- ZrCoCu2 (space group Fmmm): HSE06 hybrid DFT density of states within about 0.4 eV of the Fermi level 0.240 states/eV per atom
- Li₃AlGa₂O₆ (lithium aluminum gallium oxide) (space group C2/m, monoclinic), substitutional Pb on the Li site (PbLi) (site 2 of 2), 1 of 12 replaced: HSE06 hybrid DFT calculated widest gap near the Fermi level 4.397 eV, calculated gap between filled and empty levels 0.000 eV
- Sc₃HfC₂S₂ (space group P3m1, trigonal), (112̄0) facet, 8.5 Å thick layer: HISS calculated band gap 0.00 eV
- intermetallic Nb₂Fe₃Al (space group P6₃/mmc, hexagonal): optB88-vdW (remark: doubtful: it includes the strain energy of another functional's geometry) energy of formation -0.26 eV per atom
- intermetallic Sr₂Au₃Al₆ (space group P6̄2m, hexagonal), (101̄0) facet, 13.7 Å thick layer: vdW-DF2 (remark: doubtful) density of states within about 0.2 eV of the Fermi level 0.465 states/eV per atom
- intermetallic Ba₆Sn₃AlIn₂ (space group Cm, monoclinic): PET-OMat-S (machine-learned potential) volume 45.9 Å³ per atom
- Ni2As (space group Fm-3m), (111) surface, 12.5 Å film: DFT-LDA (remark: doubtful: it includes the strain energy of another functional's geometry) surface energy 1.03 J/m²
- Ga₂AlN₃ (gallium aluminum nitride) (space group P4̄m2, tetragonal), neutral N monovacancy (VN) (site 2 of 3), 48-atom supercell: r2SCAN meta-GGA (remark: doubtful: the moment doesn't fit the electron count, so bands are partly filled on this k-mesh) net spin moment of the cell 0.555 μB, largest spin moment on one atom 0.050 μB
- AgBC₄N₄ (silver tetracyanoborate) (space group P4̄3m, cubic), substitutional Al on the C site (AlC), 1 of 16 replaced: DD-RSH-CAM calculated gap between filled and empty levels 4.986 eV, net spin moment of the cell 1 μB, largest spin moment on one atom 0.731 μB
- TaWN (space group P4/nmm), (100) surface, 7.7 Å film: r2SCAN+SOC surface energy 3.66 J/m²
- intermetallic Y₄AgIn (space group P4/mmm, tetragonal): OFR2 (remark: doubtful: it includes the strain energy of another functional's geometry) energy of formation -0.28 eV per atom
- KCuTe (potassium copper telluride) (space group P6₃/mmc, hexagonal), neutral Cu monovacancy (VCu), 24-atom supercell: r2SCAN meta-GGA (remark: doubtful) net spin moment of the cell 0.173 μB, largest spin moment on one atom 0.020 μB
- intermetallic Fe₃Pd₁₃ (space group Amm2, orthorhombic), substitutional Ag on the Pd site (AgPd) (site 3 of 7), 1 of 26 replaced: HSE06 hybrid DFT density of states within about 0.4 eV of the Fermi level 0.421 states/eV per atom, spin polarisation near the Fermi level -48.96 %, largest spin moment on one atom 3.830 μB
- ZnIn₂SnSb₄ (zinc indium tin antimonide) (space group I4̄2m, tetragonal), (100) facet, 6.4 Å thick layer: HSE06 hybrid DFT calculated band gap 0.56 eV
- TaS₂H (space group R3m, rhombohedral): SCAN (remark: doubtful) mean electron mass 0.65 electron masses
- Sn₄GeSe₅ (space group I4, tetragonal): DFT-LDA calculated widest gap near the Fermi level 0.577 eV, calculated gap between filled and empty levels 0.577 eV
- intermetallic Y₃Ir₂In₄ (space group P6̄, hexagonal), neutral interstitial H atom (Hᵢ), pure-element reservoirs, 27-atom supercell: r2SCAN+SOC defect formation energy -0.44 eV
- ZrO₂ (zirconium oxide) (space group Pca2₁, orthorhombic), substitutional Y on the Zr site (YZr), 1 of 8 replaced: r2SCAN meta-GGA substitution energy 2.37 eV
- Ga₂TeS₄ (space group C2/m, monoclinic): r2SCAN+D3(BJ) (remark: doubtful: the cell and its end members may not have kept one structure) energy of mixing from Ga2Te5 and Ga2S5 in the C2/m structure -142.8 meV/atom
- Rb₃PtH₅ (rubidium platinum hydride) (space group P4/mbm, tetragonal), neutral H monovacancy (VH) (6-fold site), pure-element reservoirs, 36-atom supercell: vdW-DF-cx (remark: doubtful: it includes the strain energy of another functional's geometry) defect formation energy 1.31 eV
- MgHgTe₂ (magnesium mercury telluride) (space group P3m1, trigonal), substitutional Ag on the Mg site (AgMg), 1 of 9 replaced: DFT (PBEsol) substitution energy 2.09 eV
- intermetallic Sc₂NiAg (space group P4/mmm, tetragonal): PET-OMat-S (machine-learned potential) bulk modulus 88 GPa
- intermetallic TiRhCoZn (space group F4̄3m, cubic): HISS density of states within about 0.2 eV of the Fermi level 0.052 states/eV per atom
- NbTi₅Si₆ (niobium titanium silicide) (space group Immm, orthorhombic), neutral interstitial C atom (Cᵢ), 24-atom supercell: SOGGA (remark: doubtful: the average over energy may be far from the value at the Fermi level itself, and can even change the other way) density of states within about 0.4 eV of the Fermi level 0.611 states/eV per atom
- δ-FeAl₃Si₂ (space group Pbcn, orthorhombic), substitutional Ge on the Al site (GeAl) (10-fold site), 1 of 12 replaced: r2SCAN meta-GGA substitution energy 0.83 eV
- Zr₆ZnN (zirconium zinc nitride) (space group P1̄, triclinic), substitutional Hf on the Zr site (HfZr) (13-fold site), 1 of 18 replaced: HISS density of states within about 0.4 eV of the Fermi level 0.555 states/eV per atom
- CuAu-ordered copper indium disulfide, substitutional Ga on the In site (GaIn), 1 of 8 replaced: r2SCAN meta-GGA lattice constant a 3.907 Å, lattice constant c 5.468 Å, mean distance from the doped site to its 4 nearest neighbours 2.316 Å, change in volume per atom -1.645 %
- Zr₄Pd₃PtSnGeSi₂ (space group Cm, monoclinic): HSE06 hybrid DFT mean electron mass 0.55 electron masses
- Sc2Te3 (space group R-3): SevenNet-l3i5 (machine-learned potential) shear modulus (Hill average) 17.17 GPa, Young's modulus (Hill average) 43.10 GPa, elastic constant C11 53.00 GPa, elastic constant C12 19.51 GPa, elastic constant C13 18.36 GPa, elastic constant C33 46.15 GPa
- Y₂PdSe (yttrium palladium selenide) (space group R3̄m, rhombohedral): WC calculated band gap 0.00 eV
- Lu₂CCl₂ (space group R3̄m, rhombohedral), 2D sheet, 2-layer stack: TM calculated band gap 0.92 eV
- intermetallic FeCo₂Pt₅Ni₂ (space group P4/mmm, tetragonal), (110) facet, 3.8 Å thick layer: HSE06 hybrid DFT (remark: doubtful: the cells may be in different spin or electronic states, so their differences needn't come from the stated change) work function 5.09 eV